Computed values

According to DFT-r2SCAN, Ti₂Ni₂In in P4₂/mnm has an E_form of -0.44 eV per atom.